[TASK on r2SCAN geometries] GaN (space group P63mc) with 2.08% Ge occupancy of the N sites (9.2×10²⁰ Ge atoms per cm³), periodically doped with neutral impurities, r2SCAN cell parameters from before doping, excluding SOC (remark: not checked against measurements; the valence band edge is ill-defined): calculated mean energy of the majority-spin Ge p level in the gap (above the valence band edge) = 0.72 eV, calculated bottom of the majority-spin Ge p level in the gap (above the valence band edge) = 0.62 eV, calculated top of the majority-spin Ge p level in the gap (above the valence band edge) = 0.79 eV, majority-spin Ge p gap-state occupancy = 100 %, share on Ge of the majority-spin Ge p level in the gap = 29 %